First-principles data

When a (001) film of CdHgTe2 (about 12 Å thick (on the ordered crystal's own axes), with Se for the outermost Te) is calculated with TASK, the ionization energy is 4.92 eV.
We ran PBEsol on a slab model of the (001) surface of Lu₂ZrO₅ (film thickness ~11 Å, plane indexed on the ordered lattice, Y replacing the outermost Lu atoms) and found that its ionization energy is 4.36 eV.
When a (001) film of ZnWO4 (about 8 Å thick ({101} on the underlying tetragonal axes), with S for the outermost O) is calculated with HSE06, the ionization energy is 7.31 eV.
We ran vdW-DF3-opt1 on the InAlBi₂ (110) surface [I-42d, No. 122] (9.3 Å thick) and found that its ionization energy is 4.46 eV.
We ran HSE06 on the WVO₄ (100) surface [P-42₁m, No. 113] (9.4 Å thick) and found that its ionization energy is 5.66 eV.
When the InBP₂ (11-20) surface [P3m1, No. 156] (7.2 Å thick) is calculated with HSE06, the ionization energy is 5.41 eV.
We ran r²SCAN+D3(BJ)-ATM on the (010) surface of Hg3S2Se [Cc] (12.7 Å film) and found that its ionization energy is 5.63 eV.
When the RaAg₂SnS₄ (010) surface [I222, No. 23] (10.8 Å thick) is calculated with PBEsol, the ionization energy is 5.26 eV.
When a two-dimensional structure of NbMo₂Se₆ is calculated with r2SCAN, the ionization energy is 5.62 eV.
We ran r2SCAN on the GeSi₅ (10-11) surface [R32, No. 155] (11.1 Å thick hydrogen-passivated film) and found that its ionization energy is 4.80 eV.
We ran HSE06 on the Hg₂ZnSTe₂ (100) surface [I-4m2, No. 119] (4.3 Å thick) and found that its ionization energy is 5.55 eV.
When a sheet of Ta2Cr2O11 [R-3m] (1 layer) is calculated with N12-SX, the ionization energy is 9.46 eV.
We ran vdW-DF-C09 on the RbAu₂AsS₄ (001) surface [I222, No. 23] (8.6 Å thick) and found that its ionization energy is 5.81 eV.
We ran LDA on the (11-20) surface of Ba2H3I [P-3m1] (4.4 Å film) and found that its ionization energy is 4.49 eV.
We ran HSE06 on the InCuGa₂O₄ (11-20) surface [P-6m2, No. 187] (6.0 Å thick) (remark: doubtful: the cells may differ in a second way, such as a distortion that only some of them made, so their differences needn't come from the stated change) and found that its ionization energy is 5.12 eV.
We ran PBEsol on the La₂ScInO₆ (010) surface [P2₁/c, No. 14] (8.5 Å thick) and found that its ionization energy is 5.66 eV.
When a two-dimensional structure of Hf₃S₂Se₃Te [Cm, No. 8] (number of layers: 2) is calculated with vdW-DF3-opt1 (remark: doubtful), the ionization energy is 5.20 eV.
When a two-dimensional structure of PdTeI₂ [P2₁/m, No. 11] (1-layer) is calculated with TM, the ionization energy is 5.75 eV.
We ran PBEsol on the MgPb₂S₃ (010) surface [Immm, No. 71] (11.5 Å thick) and found that its ionization energy is 4.19 eV.
We ran PBEsol on the Cs₂GeF₂Cl₄ (100) surface [I4/mmm, No. 139] (7.0 Å thick) and found that its ionization energy is 6.76 eV.
We ran vdW-DF-cx on the (100) surface of BaZnTiSe4 [P4/nbm] (8.1 Å film) and found that its ionization energy is 5.85 eV.
When the (110) surface of Cs2Ga2As2O [C2/m] (7.6 Å film) is calculated with LDA, the ionization energy is 2.98 eV.
We ran PBEsol on the (010) surface of Sc2V2O7 [C2/m] (8.9 Å film) and found that its ionization energy is 3.38 eV.
We ran HSE06 on a slab model of the (100) surface of K₂CaBr₄ (film thickness ~12 Å, plane indexed on the ordered lattice, I replacing the outermost Br atoms) and found that its ionization energy is 6.66 eV.
We ran mTASK on the half-Heusler ZrIrAs (110) surface (17.2 Å thick) and found that its ionization energy is 3.24 eV.
When the (010) surface of Ba2GeO2S2 [P21/m] (15.3 Å film) is calculated with N12, the ionization energy is 5.41 eV.
We ran AM05 on the Ga₃Al₂PSb₄ (11-20) surface [R3m, No. 160] (8.5 Å thick) and found that its ionization energy is 4.64 eV.
When the (100) surface of In5N2PAs2 [Imm2] (7.8 Å film) is calculated with mBEEF, the ionization energy is 5.38 eV.
When a slab model of the (100) surface of Mg₂TaN₃ (approximately 10 Å in thickness, {11-20}-oriented in the parent hexagonal frame, calcium in place of the outermost magnesium) is calculated with TM, the ionization energy is 2.96 eV.
When the Cu₂ZnSnSeTe₃ (010) surface [Cm, No. 8] (4.2 Å thick) is calculated with r2SCAN, the ionization energy is 5.45 eV.
When a two-dimensional structure of Sn₄PtS₈Se₂ [Cm, No. 8] (number of layers: 2) is calculated with optB88-vdW (remark: doubtful: the reference from which the result counts may be unsound), the ionization energy is 6.55 eV.
We ran r2SCAN on the Rb₂TeAt₆ (101) surface [I4/m, No. 87] (6.7 Å thick) and found that its ionization energy is 5.73 eV.